Simulation summary

When the formation of NbF4 and SiCl3F from NbF5 and SiCl3 via gas-phase abstraction is calculated with ωB97M-V//ωB97X-D3(BJ) (remark: this method missed its lab check on transition metals' reaction enthalpies), the ΔH_r(T = 298 K) is -141.9 kJ/mol, the Gibbs free energy of reaction at 100 °C and 1 bar is -143.9 kJ/mol, the Gibbs free energy of reaction at 200 °C and 1 bar is -144.6 kJ/mol, the Gibbs free energy of reaction at 300 °C and 1 bar is -145.3 kJ/mol and the Gibbs free energy of reaction at 400 °C and 1 bar is -146.1 kJ/mol. When the first TS of the aqueous Sc(OH)F(H2O)-OSc(OH)2(H2O) + HCl reaction (Sc-O bond breaking, cluster model of Sc2O3) (3 further explicit waters, etchant at 1 mol/L, its parts already together, a path on which the metal first binds the new group; at this point: Sc-Cl forms) is calculated with B3LYP-D4/C-PCM (remark: the vibrations don't confirm a saddle), the Sc-O bond distance (bond to the leaving group) is 2.086 angstrom, the imaginary-mode frequency ν_i (magnitude) is 29 cm-1, the interatomic distance r(Sc-Cl) for the developing bond is 3.617 angstrom and the angle θ between the incipient bond and the bond to the leaving group (LG) is 87 °.